SCAN run on SrCuCl4 [I4/mcm] (remark: not the ground state) finished: net magnetic moment = 0.17 μB/atom